Computed values

According to DFT-r2SCAN, Li3Rh4H4 (P-6m2) has a density of 7.10 g/cm³, a cohesive energy of 3.34 eV/atom and a states at Fermi level of 0.374 per eV per atom.